| Crystal | System | Method | Remark | Zr 3d5/2 binding energy (referenced to the vacuum level of the adsorbate-free surface, calibrated to one measured line) [eV] |
|---|---|---|---|---|
| hydroxylated (-111) face of monoclinic-phase ZrO2 bearing 4.5 bridging OH groups per square nanometer | surface Zr atom (bonded to 7 O; 1.6 Å below the adsorbate-free surface's top heavy atom) beside intact adsorbed acetone, θ = 0.75 nm⁻² | HSE06 ΔSCF on r²SCAN+rVV10 geometries | its lab check passed, but had no case like this; its calibration, in a metal, may not carry over; a bond of the surface opens; less sure for a transition metal in a compound | 185.86 |